First-principles data

I substituting for At in BiSAt (P21/m) (1 in 8) was studied in HISS, where its theoretical largest spacing between adjacent energy levels near the Fermi level equals 2.125 eV and its theoretical energy of the lowest unoccupied state relative to the highest occupied state equals 2.125 eV.

A substitutional sulfur impurity at the tellurium site (next to 3 Sc) in SrSc₂Te₄ (P2₁/m) (substitution level 1/16) was studied in r2SCAN, where its theoretical largest spacing between adjacent energy levels near the Fermi level equals 0.465 eV and its theoretical energy of the lowest unoccupied state relative to the highest occupied state equals 0.465 eV.

Within r2SCAN, CsMgH₃ (R3̄m) is found to have a theoretical largest spacing between adjacent energy levels near the Fermi level of 3.270 eV and a theoretical energy of the lowest unoccupied state relative to the highest occupied state of 3.270 eV.

Si substituting for Ge in TiRuFeGe (F-43m) (1 in 8) was studied in DD-r²SCANH, where its theoretical largest spacing between adjacent energy levels near the Fermi level equals 0.691 eV and its theoretical energy of the lowest unoccupied state relative to the highest occupied state equals 0.691 eV.